Crystal, Symmetry, Case, Theory, Remark, Result
3C-SiC, F-43m, "B on C's site next to B on Si's site, 3C polytype, charge +1, spin 1/2, about Cs symmetry, nucleus: C with 4 Si at 1.88 to 1.90 Å, 3.09 Å from the atom with the most spin, mean of 2 alike", hybrid DFT (HSE06), probably depends on the cell's size, isotropic ¹³C hyperfine coupling a 9.39 MHz; axial ¹³C hyperfine coupling b (A∥ = a + 2b) 8.24 MHz; net spin on the atom (in its Voronoi cell) 0.074 electrons; net s spin on the atom (in its PAW sphere) 0.003 electrons; net p spin on the atom (in its PAW sphere) 0.045 electrons
diamond (carbon), -, "complex formed by a substitutional Be atom and a substitutional Al atom (BeC–AlC), charge 0, spin 1/2, about Cs symmetry, nucleus: C with 3 C at 1.50 to 1.53 Å and 1 Al at 1.87 Å, 2.78 Å from the atom with the most spin, mean of 2 alike", DD-PBE0 on HSE06 geometries, -, isotropic ¹³C hyperfine coupling a 19.0 MHz; axial ¹³C hyperfine coupling b (A∥ = a + 2b) 9.30 MHz; net spin on the atom (in its Voronoi cell) 0.076 electrons